HSE06 on r2SCAN geometries gives a Zn atom (bonded to 4 O; 2.51 Å from the defect) at interstitial H (charge +1; as a hydroxyl; nearest metals Ga at 2.4 Å, Zn at 2.5 Å, Zn at 2.7 Å, Zn at 2.7 Å and Zn at 3.2 Å) in low-density a-InGaZnO4 (ρ = 4.75 g/cm³) (remark: such values missed their lab check; a learned potential made the glass) a ⁶⁷Zn quadrupole coupling C_Q (eQV_zz/h) of 25.1 MHz. HSE06-D3//r2SCAN+rVV10 predicts that BrF3 adsorbed on hydroxylated α-Al2O3(0001), with 15.3 bridging OH per nm² (coverage 0.73 per nm², intact) (remark: not checked against measurements) has an adsorption energy, defined as E(adsorbate/surface) − E(surface) − E(free adsorbate) of -1.37 eV. PBEsol on r2SCAN+rVV10 geometries predicts that Y/Al co-doped CaTiO3 perovskite (2 Y replacing Ca and 2 Al replacing Ti per 8 f.u.) (SQS, no configurational averaging, zero stress, space group: P1, pseudocubic axes: a ≤ b ≤ c) (remark: this method missed its lab check) has an a-axis high-frequency permittivity ε∞ of 5.57, an ε∞ (E ∥ b) of 5.55 and an optical dielectric constant along the c axis of 5.62. RPBE on r2SCAN+rVV10 geometries predicts that Ru adatom on a free-standing 1T-HfSe2 monolayer containing a single top-layer Se vacancy (remark: the same calculation in r2SCAN+rVV10 missed its lab check; may not be converged) has a binding energy at the most stable site, relative to the free atom (positive = bound) of 4.69 eV, a ΔETS for atom permeation, referenced to the gas-phase atom of -3.39 eV, a lowest-energy-site energy with respect to an adatom on the pristine monolayer of -0.83 eV and a relative energy of the pass-through transition state (zero: adatom on pristine sheet) of 0.48 eV.